Computed values

With r²SCAN+rVV10, we obtain for the etch step (*O)Si(OH)3 + H2O(g) + NH3(g) → *OH + NH3(g) + Si(OH)4(g) (H2O breaking the last Si-O back bond, with NH3 as the proton's relay; once the site has reacted with 2 H2O) on a-SiO$_2$ surface with OH coverage of 4.1 nm⁻² (initial coordination shell of the reacting Si: 4 O at 1.60, 1.61, 1.63 and 1.64 Å, scissile bond 1.63 Å, supercell area 1.45 nm²) (remark: this method missed its lab check on barriers; a higher saddle may lie on the way; one patch of a glass that a learned potential made; one site of one small amorphous model; the reference surface relaxed to a lower form; the surface is metastable, as it has a lower form) a forward barrier from the adsorbed state of 1.23 eV, a transition-state energy relative to the separated reactants of -0.31 eV, a reverse activation barrier measured from an intermediate state of 1.00 eV and an overall E$_a$ (max. rise from any state to a later one, incl. desorption) of 2.43 eV.